DFT results

The band of the rock of CH3 bonded to O (mixed with the O-C stretch of CH3 bonded to O; 5 modes per cell) at the reacting site after the step O-H* + O-Hf(OMe)3* → (O)2Hf(OMe)2* + MeOH (earlier: Hf(OMe)4 monomer binds at O-H and loses OMe as MeOH) on amorphous SiO₂ surface carrying 4.1 × 10¹⁴ OH/cm² (1.5 nm² per periodic cell) was studied in r²SCAN+rVV10 (remark: one small patch, and a learned potential made the glass; the product may have lower forms), where its share of the named motion in the band equals 73 %.

The band of the scissor of CH2 bonded to C and N (mixed with the antisymmetric deformation of CH3 bonded to C; 2 modes per cell) at the reacting site before the step O-H* + O-SiH2(NEt2)* → (O)2SiH2* + HNEt2 (earlier: SiH2(NEt2)2 binds at O-H and loses NEt2 as HNEt2) on amorphous InGaZnO₄ surface carrying 6.9 × 10¹⁴ OH/cm² (1.2 nm² per periodic cell) was studied in r²SCAN+rVV10 (remark: one small patch, and a learned potential made the glass), where its share of the named motion in the band equals 62 %.

Within r²SCAN+rVV10, the band of the symmetric B-Cl stretch of Cl bonded to B (mixed with the motion of the slab's own bonds; Si-B stretch of B bonded to two Cl and Si; the lower in wavenumber of 2 such; one mode per cell) at the reacting site after the step BCl3(g) → BCl2* + Cl* (at two bonded surface atoms (bare Si and bare Si)) on Si(110) slab with H atoms on the remaining surface sites (1.3 nm² per periodic cell) (remark: the product may have lower forms; less sure, as it couples to atoms that were held) is found to have a share of the named motion in the band of 30 %.

Within r²SCAN+rVV10, the band of the umbrella of CH3 bonded to C (mixed with the antisymmetric deformation of CH3 bonded to C; the higher in wavenumber of 2 such; one mode per cell) at the reacting site before the step Et* → CH2=CH2* + H* (earlier: Et is adsorbed alone) on adsorbate-free Mo(110) (1.1 nm² per periodic cell) is found to have a share of the named motion in the band of 47 %.